compound & system & functional & remark & result \\
\hline
otherwise H-passivated Si(110) surface & reaction SiHCl3(g) → SiCl3* + H* (dissociative adsorption) at two top atoms that surface each other across a trough (bare Si and bare Si), lateral cell area of 1.25 nm² & transition-state theory on rev-vdW-DF2//r2SCAN+rVV10 & r2SCAN+rVV10 missed its lab check on barriers & log10(k/s⁻¹) from the adsorbed state at 800 °C 12.4 \\
β-Si₃N₄(0001) terminated with 6.0 NH₂ and 6.0 NH groups per nm² & reaction N-H* + N-SiH3* → (N)2SiH2* + H2 (later ligand exchange; following N-H* + SiH3(NiPr2) → N-SiH3* + HNiPr2; the grafted Si is bonded to one NH of the surface), lateral cell area of 1.50 nm² & transition-state theory on rev-vdW-DF2//r2SCAN+rVV10 & r2SCAN+rVV10 missed its lab check on barriers & log10 of the rate constant in s⁻¹ at 100 °C -16.5; log10 of the rate constant in s⁻¹ at 200 °C -10.6; log10 of the rate constant in s⁻¹ at 300 °C -6.8; log10 of the rate constant in s⁻¹ at 400 °C -4.1 \\
Si₀.₅Ge₀.₅(100)-(2×1) with one H per dimer atom & etch step (*Ge)GeF3 + HF(g) + H2O(g) → *GeH + GeF4(g) + H2O(g) (HF breaking the last Ge-Ge back bond, with H2O as the proton's relay; once the site has reacted with 2 HF), A = 1.22 nm² per surface cell & transition-state theory on r2SCAN+rVV10 & this method missed its lab check on barriers; one random arrangement of the alloy & log10(k/s⁻¹) from the adsorbed state at 25 °C -20.1; log10(k/s⁻¹) from the adsorbed state at 250 °C -6.7; log10(k/s⁻¹) from the adsorbed state at 600 °C 0.4 \\
clean (101) surface of anatase TiO₂ & ligand transfer O* + NbF5 → O-NbF4* + F*, which hands F to a top Ti atom (originally bonded to 5 O), A = 1.55 nm² per surface cell & transition-state theory on r2SCAN+rVV10 & not checked against measurements; a higher saddle may lie on the way & log10(k/s⁻¹) from the adsorbed state at 150 °C 7.4; log10(k/s⁻¹) from the adsorbed state at 250 °C 8.4; log10(k/s⁻¹) from the adsorbed state at 350 °C 9.0 \\